Calculated properties

| Compound | Symmetry | Case | Functional | Remark | Result |
|---|---|---|---|---|---|
| monoclinic HfO2 | P21/c | Nb on Hf's site next to interstitial N, in its lowest form at each charge | DD-r²SCAN | not checked against measurements | relaxation volume in charge state +2 with the Fermi level at the valence band maximum -1.2 Å^3; relaxation volume in charge state +2 with the Fermi level at the conduction band minimum 1.3 Å^3; linear strain dependence of the formation energy under in-plane biaxial tension on (001), defect charge +2, Fermi level pinned at the valence band edge -26 meV/%; slope of defect formation energy vs. tensile strain, uniaxial stress along [100], charge +2, Fermi level at the valence band edge 70 meV/% |
| Ni(iPr-dad)2 adsorbed on Ni/Si-terminated NiSi(111) precovered with 0.6 iPr-dad per nm² | - | 1.54 nm² cell, iPr-dad: 1,4-diisopropyl-1,4-diazabutadiene | rev-vdW-DF2 | the layer rearranges into a higher form than its reference, and a lower one may exist | smallest bond length between C of the adsorbate and Si of the surface 2.03 Å; smallest bond length between N of the adsorbate and Si of the surface 1.91 Å; max. C-C bond length (adsorbate) 1.54 Å; largest Ni-N bond length inside the adsorbate 2.18 Å; largest C-N bond length inside the adsorbate 1.52 Å |
| fluorinated anatase TiO2(101), with 5.2 terminal F and 5.2 bridging F per nm², after adsorbing 5.2 HF per nm² | - | 1.16 nm² cell | HSE06//r²SCAN+rVV10 | a rebuilt layer, which a real surface needn't reach | vacuum-level shift ΔE_vac from the unmodified surface, with the slab-interior potential as reference -0.47 eV |
| low-cristobalite SiO2(101) (single-silanol coverage: 4.9 nm⁻²) | - | band of the antisymmetric Si-O stretch of O bonded to two Si (one mode per cell) at the reacting site after the step O-H* + SiMe2(NMe2)2 → O-SiMe(NMe2)2* + CH4, 1.6 nm² cell | rev-vdW-DF2 | such values missed their lab check in r2SCAN+rVV10; the product may have lower forms | wave number (harmonic) 1086 cm-1 |
| non-crystalline Al2O3 layer over a non-crystalline InGaZnO4 underlayer | - | O atom (bonded to 1 W at 1.78 Å and 2 Zn at 2.07 to 2.30 Å; bonded to the added W; 5.3 Å into the amorphous InGaZnO4 from the interface) at W on Ga's site with added H (charge +4; 6.7 Å into the amorphous InGaZnO4 from the interface) in a stack | r²SCAN ΔSCF on HSE06 geometries | atoms' shifts narrowly missed their lab check; one small model of the interface; includes a wider rearrangement of the stack | defect-induced shift in the O 1s binding energy of the same atom 0.77 eV |
| interstitial oxygen near the interface between amorphous Al2O3 and the underlying amorphous SiO2 | - | 3.4 Å into the amorphous Al2O3 from interface 1, bonded to 1 O + 1 Si at charge +1, bonded to 2 Si at charge -2 | r2SCAN | one site in one model; the defect moves or rebonds away from this site; its depth differs with its charge; the same calculation in HSE06 missed its lab check | effective U for charge state 0 1.81 eV |
| SiH3CH3* → SiH2CH3* + H* step on Si-terminated t-MoSi2(112) at a C6H6 precoverage of 1.8 nm⁻² | - | 1.65 nm² cell | harmonic transition-state theory on RPBE//rev-vdW-DF2 | an adsorbed state may be short-lived | log10(k_rev/s⁻¹) at 300 °C, per site at unit coverages 2.7 |
| amorphous indium zinc oxide with an atomic In:Zn ratio of 2:1 | - | O atom (neighbours In at 2.11 Å (which has 4 O), In at 2.18 Å (6 O), In at 2.19 Å (5 O), In at 2.23 Å (5 O); 2.67 Å from the defect) at an O vacancy holding one H (charge -1; as H on metal; the missing O was bonded to 3 In; nearest metals In at 1.7 Å, In at 1.9 Å, In at 2.2 Å, In at 3.3 Å and In at 3.7 Å) | HSE06 on r²SCAN geometries | such values missed their lab check; a learned potential made the glass; it may ionize in a larger cell; metals trap two of the electrons, and in HSE06 such forms are almost never as stable as charge +1 | ¹⁷O quadrupole coupling C_Q (eQV_zz/h) 2.02 MHz; η (EFG) 0.48 |
| La atom inserted into amorphous Si4O5N2 | - | charge +1, mean over cells' lowest sites | r2SCAN | a learned potential made the glass | M_tot 0.0 μB |
| Mn substituting for Si at the (131) twin boundary in C54 TiSi2 | - | one solute atom per 0.73 nm², with a the shortest axis and c the longest | r2SCAN | not checked against measurements | impurity segregation energy at the most favourable site with respect to a substitutional lattice site in bulk TiSi2 (negative = exothermic) -0.79 eV |
| amorphous indium gallium oxide with an atomic In:Ga ratio of 1:5 | - | O atom (bonded to 1 In and 2 Ga at 1.83 to 2.20 Å), defect-free, quenched sample 7 | LAK on r²SCAN geometries | such values missed their lab check; a learned potential made the glass | ¹⁷O quadrupole coupling C_Q (eQV_zz/h) 4.35 MHz |
| H2O* → OH* + H* on Mo(110) precovered with 6.2 I/nm² | - | 1.12 nm² cell | harmonic transition-state theory on RPBE//rev-vdW-DF2 | any barrier to entering the layer is left out | log10 γ (reaction probability per gas-phase collision with the surface, no blocking by the layer, 300 °C) -9.2 |
| AlN | P63mc | cleavage through a sheet of S on N sites in the (10-10) plane, wurtzite structure, 1.62 S per nm² or 1 per 4 primitive cells of the plane, neutral cell, cut between atomic planes 1.79 Å apart, with Al and N outermost on both sides | HSE06 on r²SCAN geometries | not checked against measurements; may depend on the slab's thickness | E_seg per S atom (bulk → relaxed cleavage surface, negative values weaken cohesion) -4.24 eV; relative change in relaxed W_sep vs. the pure crystal -23.6 %; relaxed work of separation W_sep (both surfaces combined) 3.57 J m⁻² |
| amorphous indium gallium oxide with an atomic In:Ga ratio of 2:1 | - | In atom (bonded to 6 O; 3.24 Å from the defect) at an O vacancy holding one H (charge +1; as H on metal; the missing O was bonded to 2 In and 1 Ga; nearest metals In at 1.9 Å, Ga at 2.0 Å, In at 2.5 Å, In at 3.4 Å and In at 3.4 Å) | r2SCAN | such values missed their lab check, which had only other elements; a learned potential made the glass | QCC C_Q for In-115 -56 MHz; η (EFG) 0.71 |
| CH2NH2* → CH2NH* + H* on η2-CuAl(001) (Al/Cu-terminated, axis convention b < c < a) | - | - | optB88-vdW//rev-vdW-DF2 | the same calculation in rev-vdW-DF2 missed its lab check | activation energy from the adsorbed reactant 1.11 eV |
| the reaction Rh(C2H4)2(Cp)* → Rh(C2H4)2* + (Cp)* on Rh(111) precovered with 3.8 NH per nm² | - | 1.57 nm² cell | r²SCAN+rVV10//rev-vdW-DF2 | the same calculation in rev-vdW-DF2 missed its lab check on clean surfaces' barriers; the energy of spin polarization is rev-vdW-DF2's; any barrier to entering the layer is left out; only an estimate, as no saddle converged; the slab's lower magnetic state isn't used | transition-state energy relative to the gas-phase reactant -0.24 eV |
| Al4Sb3As | P-43m | Cu on Al's site, an ordered alloy | DD-RSH-CAM | this method missed its lab check | maximum stable charge state 0.00 e; lowest stable net charge -2 e |
| monoclinic ZrO2 | P21/c | Ga on Zr's site next to Ge on Zr's site, charge 0, spin 1/2, about C1 symmetry, nucleus: Zr with 7 O at 2.02 to 2.37 Å, 2.37 Å from the atom with the most spin | PBEsol on HSE06 geometries | a lower, rearranged state exists; the sign means little, as η is near 1 | C_Q(⁹¹Zr) -46.6 MHz |
| clean (0001) face of Al2O3 in the alpha phase | - | N atom (bonded to 2 C and Zr, and to Al of the surface; one of 2 alike) of intact adsorbed ZrCp(NMe2)3, coverage 0.73 per nm² | HSE06 ΔSCF on r²SCAN+rVV10 geometries | not checked against measurements; partly dissociated, with a bond stretched by over 18%; at best metastable, as a reacted form is lower | N 1s core-level binding-energy shift relative to N bonded to 2 C and Zr in gaseous ZrCp(NMe2)3, averaged over 3 such atoms 0.54 eV |
| polar orthorhombic (Pca21) Hf0.5Zr0.5O2 with Ce on 12.5% of the cation sites | - | (111) film at +2% biaxial strain, one quasi-random Hf14Zr14Ce4O64 cell, uniform polarization reversal with oxygen crossing the cation planes, through Pbcm | LDA | not checked against measurements | polarization switching barrier 160.8 meV per formula unit; energy offset of the reversed-polarization state from the starting state, without dopant migration -8.2 meV per formula unit; half of the polarisation reversal 2P_s along the c-axis 74.4 μC/cm² |
| MoS2 monolayer | - | one impact of a neutral 25 eV Cl atom, incident along the normal, on a line that passes 1.44 Å from S at the top and 1.89 Å from S at the top, slab at 0 K | PBEsol on r²SCAN geometries | not checked against measurements; a longer run might end differently; one trajectory, not a mean | long-term energy change, relaxed Cl-bearing slab and sputtered species at rest, relative to the intact slab plus the free Cl projectile -1.02 eV |
| amorphous gallium zinc oxide with an atomic Ga:Zn ratio of 1:1 | - | Ga atom (bonded to 4 O; 3.34 Å from the defect) at an O vacancy (charge +2; the missing O was bonded to 2 Ga and 1 Zn; nearest metals Ga at 2.0 Å, Ga at 2.1 Å, Zn at 2.5 Å, Ga at 3.3 Å and Ga at 3.4 Å) | r2SCAN | such values missed their lab check; a learned potential made the glass | C_Q(⁷¹Ga) 17.0 MHz; η (EFG) 0.47 |
| pristine Al(111) after an uptake of 7.3 F atoms nm⁻² | - | recoil ejection of F from the surface, kick along the outward normal to the F atom, which has 1 F-Al bond to the surface and is outermost, 0.83 nm² cell at 0 K | r²SCAN molecular dynamics | not checked against measurements | estimated final outward KE of ejected F following a recoil of 8.233 eV 0.07 eV; estimated final outward KE of ejected F following a recoil of 10.11 eV 2.42 eV |
| amorphous indium gallium oxide with an atomic In:Ga ratio of 1:1 | - | Ga atom (with a share of the trapped electrons; neighbours O at 1.84, 1.94 and 2.02 Å; nearest metal In at 2.79 Å; 4.09 Å from the defect) at an O vacancy holding one H (charge -1; as H on metal; the missing O was bonded to 1 In and 2 Ga; nearest metals Ga at 1.7 Å, In at 2.0 Å, Ga at 3.0 Å, Ga at 3.5 Å and Ga at 3.5 Å) | LAK ΔSCF on r²SCAN geometries | not checked against measurements; a learned potential made the glass; it may ionize in a larger cell; metals trap two of the electrons, and in HSE06 such forms are almost never as stable as charge +1; includes a lasting rearrangement of the glass; without the cell's charged background, about 0.2 eV higher per unit of positive charge | E_B(Ga 2p) − ⟨E_B(Ga 2p, defect-free film)⟩ -0.86 eV |
| amorphous gallium zinc oxide with an atomic Ga:Zn ratio of 5:1 | - | O atom (bonded to 3 Ga; 2.76 Å from the defect) at an O vacancy holding one H (charge -1; as H on metal; the missing O was bonded to 3 Ga and 1 Zn; nearest metals Ga at 1.6 Å, Ga at 1.7 Å, Ga at 2.3 Å, Zn at 2.6 Å and Ga at 3.4 Å) | LAK on r²SCAN geometries | such values missed their lab check; a learned potential made the glass; metals trap two of the electrons | ¹⁷O quadrupole coupling C_Q (eQV_zz/h) 5.70 MHz |
| amorphous gallium zinc oxide with an atomic Ga:Zn ratio of 2:1 | - | Ga atom (neighbours O at 1.83, 1.85 and 1.93 Å; nearest metal Zn at 2.96 Å; 1.9 Å from the defect) with the most spin in its sphere at an O vacancy holding one H (charge 0; as H on metal; the missing O was bonded to 2 Ga and 1 Zn; nearest metals Ga at 1.7 Å, Ga at 1.9 Å, Zn at 2.0 Å, Zn at 3.1 Å and Ga at 3.3 Å) | HSE06 on r²SCAN geometries | a learned potential made the glass; it may ionize in a larger cell; this form is never the stable one in HSE06 | local s spin magnetization inside the PAW sphere 0.155 electrons; n_p↑ − n_p↓ within the atomic PAW sphere 0.128 electrons; d-orbital spin population in the atom's PAW sphere 0.008 electrons |
| SiH2Cl2* → SiH2Cl* + Cl* step on Si-terminated t-WSi2(112) at a CH3 precoverage of 4.8 nm⁻² | - | 1.24 nm² cell | RPBE//rev-vdW-DF2 | not checked against measurements; the surface itself rearranges; the layer rearranges into a higher form than its reference, and a lower one may exist | reaction energy with each species adsorbed separately 1.57 eV |
| CHCCHCHC(ads) on Ir(100) | - | - | rev-vdW-DF2 | this method missed its lab check | formation energy relative to CH4(g) and H2(g) 3.89 eV |
| β-Si3N4(0001) with 6.0 NH2 and 6.0 NH per nm² | - | reaction N-H* + N-AlMe(OiPr)* → (N)2Al(OiPr)* + CH4 (later ligand exchange; following N-H* + AlMe2(OiPr) → N-AlMe(OiPr)* + CH4; the grafted Al is bonded to one N and two NH2 of the surface), 1.50 nm² cell | rev-vdW-DF2//r²SCAN+rVV10 | not checked against measurements | ΔE_r (to separated products, best site found) -0.50 eV |
| an O vacancy near the interface of HfO2 on GaN(0001) | - | 1.9 Å into the amorphous HfO2 from interface 2, the N face, (000-1), of GaN against HfO2, at a site bonded to 2 Hf | r2SCAN | one site in one model; shallow levels aren't counted; a nearby site is lower; a lower state of another sort isn't counted; includes a wider rearrangement of the stack; a lower structure may be missing | q(E_F = E_VBM), GaN 2 e; favored charge state under n-type-limit conditions, E_F = E_C of GaN 1 e |
| removal of one fluorine atom from an isolated WF5(NiPr2) molecule to leave WF4(NiPr2) | - | - | PBE0-D3(BJ)//ωB97X-D3(BJ) | not checked against measurements | dissociation energy at 0 K 4.34 eV |
| HfZrO4 | Pc, no. 7 | scandium–yttrium defect pair (Sc_Hf–Y_Hf), polar orthorhombic phase, Hf and Zr in alternate (001) planes, charge 0 | r2SCAN | - | Bader atomic charge at a single O site (distance to defect centre: 1.3 Å) -1.34 e; Bader atomic charge at a single O site (distance to defect centre: 1.4 Å) -1.35 e; Bader atomic charge at a single O site (distance to defect centre: 2.5 Å) -1.32 e; Bader atomic charge at a single O site (distance to defect centre: 2.8 Å) -1.36 e; Bader atomic charge at a single O site (distance to defect centre: 2.9 Å) -1.34 e; 2-atom average of the O net atomic charge (Bader) at 3.0 Å from the defect center -1.33 e |